amorphous HfO2 surface with an OH density of 6.7 nm⁻², reaction O-H* + HfCp2Cl2 → O-Hf(C5H5)2Cl* + HCl (HfCp2Cl2 = dichlorobis(cyclopentadienyl)hafnium) at a full inhibitor layer of aniline (bound by aniline + OH* → C6H6N* + H2O; 4.2 per nm²), 1.19 nm² cell by r²SCAN+rVV10 (remark: not checked against measurements; from a constrained structure, not a true saddle; one patch of a glass that a learned potential made) → TS energy relative to separated reactants 3.78 eV, activation barrier from the adsorbed state 4.52 eV, shift of the transition-state energy by the inhibitor, inhibited less uninhibited surface, each at its best site 4.34 eV
Na3B20 in Cmmm, r2SCAN structure, axes c < a < b by GGA-PBEsol → ρλ along the a axis at constant λ 22.9 ×10⁻¹⁶ Ω m², ρ₀λ product along b (constant mean free path approximation) 65.4 ×10⁻¹⁶ Ω m², c-axis ρ₀λ figure of merit in the constant-mean-free-path approximation 44.5 ×10⁻¹⁶ Ω m², ρλ (constant λ, from direction-averaged σ) 36.8 ×10⁻¹⁶ Ω m²
amorphous SiO2 with 4.1 OH per nm², reaction [C2H3O2]* + Hf(NO3)4 → NO3* + [C2H3O2]Hf(NO3)3 at a full inhibitor layer of acetic acid (bound by AcOH + OH* → C2H3O2* + H2O; 3.4 per nm²), less one molecule per cell,, 1.45 nm² cell, gas at 10 Pa by transition-state theory on optB88-vdW//r²SCAN+rVV10 (remark: not checked against measurements; one patch of a glass that a learned potential made; the slab has a lower form; with estimated vibrations) → log10 of the net turnover frequency in s⁻¹ at 150 °C, neglecting competing reactions -10.7, log10 of the net turnover frequency in s⁻¹ at 250 °C, neglecting competing reactions -7.7, log10 of the net turnover frequency in s⁻¹ at 350 °C, neglecting competing reactions -6.9
V on Au(100) in pseudomorphic registry by RPBE (remark: the same calculation in r2SCAN+rVV10 missed its lab check on wetting; a layer relaxed to another structure in this method) → energy change per atom on transferring metal from its unstrained bulk to monolayer 2 -0.09 eV, energy change per atom on transferring metal from its unstrained bulk to monolayer 3 -0.22 eV
gas-phase reaction AlH2(OEt) → AlH3 + MeCHO by CCSD(T)//PBE0-D3(BJ) (remark: not checked against measurements; the saddle lies below the separated products) → one-step activation enthalpy at 298 K 155.1 kJ/mol
amorphous phase of In-Ga-Zn-O with 1:3:6 cation stoichiometry, Zn atom (bonded to 4 O; 3.90 Å from the defect) at an O vacancy holding one H (charge -1; as H on metal; the missing O was bonded to 1 In, 2 Ga and 1 Zn; nearest metals Ga at 1.7 Å, Ga at 1.7 Å, Zn at 1.9 Å, In at 2.6 Å and Ga at 3.2 Å) by LAK on r²SCAN geometries (remark: such values missed their lab check; a learned potential made the glass; metals trap two of the electrons, and in HSE06 such forms are almost never as stable as charge +1) → ⁶⁷Zn C_Q -29.1 MHz
O/TiN(111) (1 ML in bulk-continuation N sites, 1/3 of the O present as OH), F atom (bonded to Ti of the surface; one of 2 alike) of reacted XeF2 (split into Xe (with no bond to the surface) and 2 × F (on Ti)), coverage 1.08 per nm² by PBEsol ΔSCF on r²SCAN+rVV10 geometries (remark: not checked against measurements; an idealized termination; other products may be lower) → F 1s CLS vs. Xe-bonded F in gas-phase XeF2 (WF of the adsorbate-free surface added) -3.20 eV
gaseous SnH(OMe)2, name: hydridodimethoxotin by ωB97X-D3(BJ) → zero-point energy E_ZP 2.434 eV
pristine monoclinic ZrO2(-111), reaction Zr* + TaCl5(g) → [1 Ta in Zr's place, with 1 Cl adsorbed]* + ZrCl4(g) at a top Zr atom (originally bonded to 6 O), 1.33 nm² cell by ωB97M-V//r²SCAN+rVV10 (remark: not checked against measurements) → ΔE_rxn of the conversion -1.44 eV
Si(100)-(2×1), with one H on each dimer atom, O atom (bonded to 2 Si of the surface) of reacted N2O (split into N2 (with no bond to the surface) and O (on Si)), coverage 0.85 per nm² by PBEsol ΔSCF on r²SCAN+rVV10 geometries (remark: not checked against measurements; other products may be lower) → O 1s binding energy shift relative to O bonded to N in gas-phase N2O -5.79 eV
an isolated pair of neutral P and Ag atoms, lowest electronic state found, classical scattering by the repulsive part of the potential, by centre-of-mass energy by scalar-relativistic LDA (remark: not checked against measurements) → transport cross section at 100 eV 3.66 Å², transport cross section at 300 eV 2.31 Å², transport cross section at 1000 eV 1.20 Å², transport cross section at 3000 eV 0.581 Å²
gas-phase dissociative ionization e⁻ + SiMe3(SMe) → SiMe3 + SMe⁺ + 2 e⁻ by r²SCAN-D4//ωB97X-D3(BJ) (remark: not checked against measurements) → thermodynamic threshold (T = 0 K) 12.73 eV
gaseous SiF2ClI, name: chlorodifluoroiodosilane by r²SCAN-D4//ωB97X-D3(BJ) (remark: not checked against measurements) → adiabatic electron affinity 1.15 eV, vertical electron detachment energy of the anion 2.79 eV
isolated Ar⁰–Fe⁰ atom pair, lowest electronic state found, the interaction energy over the bare nuclei's repulsion by scalar-relativistic r²SCAN (remark: not checked against measurements) → φ(r = 1.1 Å) 0.00733, φ(r = 1.2 Å) 0.00534, φ(r = 1.3 Å) 0.00384, φ(r = 1.4 Å) 0.00275, φ(r = 1.5 Å) 0.00198, φ(r = 1.6 Å) 0.00144
wurtzite AlN in P63mc, interstitial N, charge 0, spin 1/2, about Cs symmetry, nucleus: Al with 4 N at 1.84 to 1.88 Å, 2.56 Å from the atom with the most spin, mean of 2 alike by PBEsol on HSE06 geometries → ²⁷Al nuclear quadrupole coupling constant (NQCC) 8.46 MHz, integrated spin magnetization in the atom's Voronoi volume 0.025 electrons
amorphous phase of In-Ga-Zn-O with 5:1:3 cation stoichiometry, Zn atom (neighbours O at 1.83, 1.84 and 2.04 Å; nearest metal In at 2.90 Å; 2.4 Å from the defect) at an O vacancy (charge +2; the missing O was bonded to 1 Ga and 2 Zn; nearest metals Zn at 2.4 Å, Zn at 2.5 Å, Ga at 2.7 Å, In at 2.9 Å and Ga at 3.4 Å) by r²SCAN (remark: not checked against measurements; a learned potential made the glass; without the cell's charged background, about 0.2 eV higher per unit of positive charge; with the core hole its sign may differ) → Zn 1s XPS binding energy shift (initial-state approximation) referenced to the mean of all Zn sites in the defect-free film 1.25 eV, initial-state contribution to the Zn 1s binding energy shift, referenced to the same atom with no defect present 1.01 eV